DFT results

Compound & Symmetry & System & Functional & Remark & Density of states within about 0.2 eV of the Fermi level [states/eV per atom] \\
\hline
B2FeNi(100) slab & Pmn21 & 7.7 Å film & LDA & doubtful & 0.558 \\
SnBi & - & (001) film, about 10 Å thick, with Al for the outermost Sn & r2SCAN & doubtful & 0.478 \\